Computed values

* hexagonal TaMn2 intermetallic (P63/mmc): r2SCAN+rVV10 spin moment of tantalum 0.01 μB, spin moment of manganese 2.65 μB